DFT results

## amorphous In-Ga oxide (In:Ga = 2:1), O atom (bonded to 3 In and 1 Ga; 3.21 Å from the defect) at an O vacancy (charge 0; the missing O was bonded to 2 In and 2 Ga; nearest metals In at 1.7 Å, Ga at 1.7 Å, In at 2.1 Å, Ga at 2.9 Å and Ga at 3.6 Å)
r2SCAN results
remark: such values missed their lab check; a learned potential made the glass; includes a lasting rearrangement of the glass
quadrupole coupling C_Q of ¹⁷O: 2.95 MHz
field-gradient asymmetry η: 0.55

## amorphous In-Ga-O with In:Ga = 1:5, O atom (bonded to 1 In and 3 Ga; 2.92 Å from the defect) at an O vacancy holding one H (charge +1; as H on metal; the missing O was bonded to 3 Ga; nearest metals Ga at 2.0 Å, Ga at 2.1 Å, Ga at 2.2 Å, In at 3.5 Å and In at 3.7 Å)
HSE06 on r2SCAN geometries results
remark: such values missed their lab check; a learned potential made the glass; the sign means little, as η is near 1
quadrupole coupling C_Q of ¹⁷O: 2.65 MHz

## amorphous In-Ga-Zn oxide (In:Ga:Zn = 1:4:1), O atom (bonded to 1 In, 1 Ga and 1 Zn at 1.80 to 2.12 Å), defect-free, quenched sample 3
LAK on r2SCAN geometries results
remark: such values missed their lab check; a learned potential made the glass
quadrupole coupling C_Q of ¹⁷O: 5.15 MHz

## amorphous mixed oxide of indium, gallium and zinc in the atomic proportions 3:1:1, O atom (bonded to 3 In; 3.58 Å from the defect) at an O vacancy holding one H (charge -1; as H on metal; the missing O was bonded to 2 In and 2 Zn; nearest metals Zn at 1.7 Å, In at 2.2 Å, Zn at 2.3 Å, In at 2.6 Å and Zn at 3.7 Å)
HSE06 on r2SCAN geometries results
remark: such values missed their lab check; a learned potential made the glass; it may ionize in a larger cell; metals trap two of the electrons, and in HSE06 such forms are almost never as stable as charge +1
quadrupole coupling C_Q of ¹⁷O: 5.37 MHz

## amorphous Ga-Zn-O with Ga:Zn = 1:1, O atom (bonded to 2 Ga and 1 Zn at 1.87 to 1.92 Å), non-defective cell, melt-quench realization 7
r2SCAN with semicore states results
remark: such values missed their lab check; a learned potential made the glass
quadrupole coupling C_Q of ¹⁷O: 4.60 MHz

## amorphous In-Ga-Zn oxide (In:Ga:Zn = 3:2:1), O atom (bonded to 2 In and 1 Ga; to 3 In and 1 Ga without the defect; 2.82 Å from the defect) at interstitial H (charge -1; as a hydroxyl; nearest metals Ga at 2.4 Å, In at 2.5 Å, In at 2.8 Å, In at 3.0 Å and In at 3.6 Å)
HSE06 on r2SCAN geometries results
remark: such values missed their lab check; a learned potential made the glass; it may ionize in a larger cell; metals trap two of the electrons, and in HSE06 such forms are almost never as stable as charge +1; the sign means little, as η is near 1
quadrupole coupling C_Q of ¹⁷O: 3.07 MHz

## amorphous In-Zn-O with In:Zn = 1:1, O atom (bonded to 2 In and 2 Zn; 3.89 Å from the defect) at interstitial H (charge -1; as a hydroxyl; nearest metals In at 2.5 Å, In at 2.7 Å, In at 2.8 Å, In at 2.8 Å and In at 3.1 Å)
LAK on r2SCAN geometries results
remark: such values missed their lab check; a learned potential made the glass; it may ionize in a larger cell; metals trap two of the electrons, and in HSE06 such forms are almost never as stable as charge +1
quadrupole coupling C_Q of ¹⁷O: -1.83 MHz

## amorphous Ga-Zn-O with Ga:Zn = 5:1, O atom (bonded to 3 Ga; 2.50 Å from the defect) at interstitial H (charge -1; as H on metal; nearest metals Ga at 1.6 Å, Ga at 2.3 Å, Ga at 2.6 Å, Ga at 3.0 Å and Ga at 3.2 Å)
r2SCAN results
remark: such values missed their lab check; a learned potential made the glass; usually not the lowest form at this charge
quadrupole coupling C_Q of ¹⁷O: 6.05 MHz
field-gradient asymmetry η: 0.45

## amorphous In-Ga-O with In:Ga = 1:2, O atom (bonded to 3 In and 1 Ga; to 2 In and 1 Ga without the defect; 2.60 Å from the defect) at interstitial H (charge -1; as H on metal; nearest metals In at 1.9 Å, In at 2.0 Å, Ga at 3.2 Å, Ga at 3.2 Å and In at 3.5 Å)
HSE06 on r2SCAN geometries results
remark: such values missed their lab check; a learned potential made the glass; usually not the lowest form at this charge; includes a lasting rearrangement of the glass
quadrupole coupling C_Q of ¹⁷O: 2.09 MHz

## amorphous In-Zn-O with In:Zn = 1:2, O atom (bonded to 1 In and 3 Zn; 2.05 Å from the defect) at an O vacancy (charge +2; the missing O was bonded to 5 Zn; nearest metals Zn at 2.0 Å, Zn at 2.1 Å, Zn at 2.1 Å, Zn at 2.5 Å and Zn at 2.5 Å)
HSE06 on r2SCAN geometries results
remark: such values missed their lab check; a learned potential made the glass; includes a lasting rearrangement of the glass
quadrupole coupling C_Q of ¹⁷O: -3.09 MHz

## amorphous mixed oxide of indium, gallium and zinc in the atomic proportions 1:1:4, O atom (bonded to 1 In and 3 Zn at 1.95 to 2.29 Å), non-defective cell, melt-quench realization 5
LAK on r2SCAN geometries results
remark: such values missed their lab check; a learned potential made the glass
quadrupole coupling C_Q of ¹⁷O: -2.62 MHz

## amorphous mixed oxide of indium, gallium and zinc in the atomic proportions 2:3:1, O atom (bonded to 2 In, 1 Ga and 1 Zn at 1.89 to 2.30 Å), non-defective cell, melt-quench realization 3
LAK on r2SCAN geometries results
remark: such values missed their lab check; a learned potential made the glass; the sign means little, as η is near 1
quadrupole coupling C_Q of ¹⁷O: -1.55 MHz

## amorphous In-Zn-O with In:Zn = 5:1, O atom (bonded to 2 In and 2 Zn; 2.27 Å from the defect) at an O vacancy holding two H (charge +2; as one H on metal and a hydroxyl; the missing O was bonded to 3 In; nearest metals In at 2.0 Å, In at 2.3 Å, In at 2.7 Å, Zn at 2.8 Å and In at 3.5 Å)
LAK on r2SCAN geometries results
remark: such values missed their lab check; a learned potential made the glass
quadrupole coupling C_Q of ¹⁷O: -1.20 MHz

## amorphous In-Zn-O with In:Zn = 1:3, O atom (bonded to 1 In and 3 Zn; to 1 In and 2 Zn without the defect; 2.74 Å from the defect) at an O vacancy (charge 0; the missing O was bonded to 4 Zn; nearest metals Zn at 1.6 Å, Zn at 1.8 Å, Zn at 1.9 Å, Zn at 2.1 Å and Zn at 3.5 Å)
LAK on r2SCAN geometries results
remark: such values missed their lab check; a learned potential made the glass
quadrupole coupling C_Q of ¹⁷O: 4.91 MHz

## amorphous mixed oxide of indium, gallium and zinc in the atomic proportions 4:1:1, O atom (bonded to 1 In, 1 Ga and 1 Zn at 1.82 to 2.10 Å), non-defective cell, melt-quench realization 7
r2SCAN with semicore states results
remark: such values missed their lab check; a learned potential made the glass
quadrupole coupling C_Q of ¹⁷O: 5.55 MHz

## amorphous In-Zn oxide (In:Zn = 2:1), O atom (bonded to 3 In; 2.58 Å from the defect) at interstitial H (charge -1; as H on metal; nearest metals Zn at 1.6 Å, Zn at 1.8 Å, Zn at 2.9 Å, In at 2.9 Å and In at 3.1 Å)
LAK on r2SCAN geometries results
remark: such values missed their lab check; a learned potential made the glass; usually not the lowest form at this charge
quadrupole coupling C_Q of ¹⁷O: 5.88 MHz

## amorphous mixed oxide of indium, gallium and zinc in the atomic proportions 1:1:2, O atom (bonded to 1 In, 1 Ga and 2 Zn; 3.74 Å from the defect) at an O vacancy (charge +2; the missing O was bonded to 2 In and 2 Zn; nearest metals Zn at 1.8 Å, In at 2.3 Å, In at 2.3 Å, Zn at 2.8 Å and Ga at 3.3 Å)
r2SCAN results
remark: such values missed their lab check; a learned potential made the glass; the sign means little, as η is near 1
quadrupole coupling C_Q of ¹⁷O: 3.67 MHz
field-gradient asymmetry η: 0.97

## amorphous mixed oxide of indium, gallium and zinc in the atomic proportions 1:2:1, O atom (bonded to 1 In and 2 Ga; 3.82 Å from the defect) at an O vacancy holding one H (charge -1; as H on metal; the missing O was bonded to 1 In, 1 Ga and 1 Zn; nearest metals Zn at 1.7 Å, Ga at 1.9 Å, In at 2.6 Å, Ga at 3.0 Å and Ga at 3.4 Å)
HSE06 on r2SCAN geometries results
remark: such values missed their lab check; a learned potential made the glass; it may ionize in a larger cell; metals trap two of the electrons, and in HSE06 such forms are almost never as stable as charge +1
quadrupole coupling C_Q of ¹⁷O: 5.95 MHz

## amorphous Ga-Zn oxide (Ga:Zn = 1:2), O atom (bonded to 1 Ga and 2 Zn; 2.00 Å from the defect) at interstitial H (charge -1; as a hydroxyl; nearest metals Ga at 2.3 Å, Ga at 2.5 Å, Ga at 2.5 Å, Zn at 3.0 Å and Zn at 3.5 Å)
r2SCAN results
remark: such values missed their lab check; a learned potential made the glass; metals trap two of the electrons, and in HSE06 such forms are almost never as stable as charge +1
quadrupole coupling C_Q of ¹⁷O: 4.51 MHz
field-gradient asymmetry η: 0.47

## amorphous InGaZnO4 generated with a cooling rate of 3 K/ps, O atom (bonded to 1 In, 1 Ga and 1 Zn; 3.12 Å from the defect) at an O vacancy (charge +2; the missing O was bonded to 2 Ga and 2 Zn; nearest metals Ga at 2.1 Å, Zn at 2.2 Å, Zn at 2.3 Å, Ga at 2.4 Å and In at 3.4 Å)
HSE06 on r2SCAN geometries results
remark: such values missed their lab check; a learned potential made the glass
quadrupole coupling C_Q of ¹⁷O: 5.09 MHz

## amorphous Ga-Zn oxide (Ga:Zn = 2:1), O atom (bonded to 2 Ga and 1 Zn at 1.82 to 2.11 Å), defect-free, quenched sample 3
r2SCAN with semicore states results
remark: such values missed their lab check; a learned potential made the glass
quadrupole coupling C_Q of ¹⁷O: 5.65 MHz

## amorphous In-Zn-O with In:Zn = 1:5, O atom (bonded to 2 In and 3 Zn at 2.05 to 2.44 Å), non-defective cell, melt-quench realization 5
r2SCAN with semicore states results
remark: such values missed their lab check; a learned potential made the glass
quadrupole coupling C_Q of ¹⁷O: -1.31 MHz

## amorphous mixed oxide of indium, gallium and zinc in the atomic proportions 5:1:6, O atom (bonded to 2 In and 2 Zn; 3.29 Å from the defect) at an O vacancy (charge 0; the missing O was bonded to 2 In and 2 Zn; nearest metals In at 1.6 Å, In at 1.9 Å, Zn at 2.3 Å, Zn at 2.7 Å and Zn at 2.9 Å)
HSE06 on r2SCAN geometries results
remark: such values missed their lab check; a learned potential made the glass
quadrupole coupling C_Q of ¹⁷O: -2.21 MHz

## amorphous In-Ga-Zn oxide (In:Ga:Zn = 3:1:2), O atom (bonded to 3 In and 1 Ga; 2.91 Å from the defect) at interstitial H (charge -1; as H on metal; nearest metals Ga at 1.7 Å, In at 1.9 Å, In at 2.3 Å, Zn at 3.2 Å and Ga at 3.5 Å)
r2SCAN results
remark: such values missed their lab check; a learned potential made the glass; usually not the lowest form at this charge; the sign means little, as η is near 1
quadrupole coupling C_Q of ¹⁷O: -2.63 MHz
field-gradient asymmetry η: 0.94